DFT-HSE06 gives MgFe4Rh5 (space group P4/mmm) a calculated band-gap energy of 0.00 eV.
HSE06+D3(BJ) gives Zr3SiS8 (space group No. 164) (remark: doubtful) a calculated band-gap energy of 0.24 eV.
DFT-HSE06 gives the (100) surface of IrPt4Pd3 (space group No. 139) (d_slab = 9.7 Å) a calculated band-gap energy of 0.00 eV.
DFT-HSE06 gives Ba2Sc2Cu2TeSe5 (space group No. 38) a calculated band-gap energy of 1.24 eV.